Simulation summary

DFT (r2SCAN) gives Zr₂Fe₃Ni in #215 a formation enthalpy of -0.21 eV atom⁻¹. DFT (r2SCAN) gives Ni8Ir15Au4 in C2/m an elastic shear modulus of 116 GPa and an E of 303 GPa.